Calculations on Li1 O3 Ta1 [Pnma] with DFT (r2SCAN) yield a modulus of elasticity in shear of 77 GPa and a Young's modulus (Y) of 179 GPa. Experimentally, Li1 O3 Ta1 (R3c) has a Young's modulus of 200 GPa (approximate value). Experimentally, Li1 O3 Ta1 (trigonal, R3c) has a shear modulus of 92.02 GPa (298 K, Hill average of measured adiabatic single-crystal elastic constants). With r2SCAN+U, we obtain for the (010) face of Al1 Fe1 Li2 O4 [Pc] an ionization potential of 5.72 eV. Calculations on Sc3GeSe2 [Immm] with DFT (r2SCAN) yield an incompressibility of 84 GPa. With DD-r2SCANH, we obtain for Ca1 Li2 O2 [P63/mmc] a computed VBM–CBM gap of 7.55 eV. Calculations on Ge1 I4 Zn1 [Cmcm] with DFT (r2SCAN) yield an incompressibility of 19 GPa. Calculations on Dy12 O41 Si10 Ti2 [C2/m] with hybrid DFT (HSE06) (remark: 4f levels left out) yield a bandgap calculated with spin–orbit coupling (SOC) of 4.62 eV. With DFT (r2SCAN), we obtain for ZrSiSe [P4/nmm] an average surface energy γ_avg of the Wulff particle of 0.39 J m-2, a percentage area of the main crystallographic form in the equilibrium habit of 81 %, a flatness of the equilibrium crystal shape of 8.46, an elongation of the equilibrium crystal habit of 1 and a Wulff shape sphericity Ψ of 0.49. Calculations on Lu8 O21 Si4 [P1] with DFT (r2SCAN) yield a r2SCAN electronic dielectric constant of 3.38.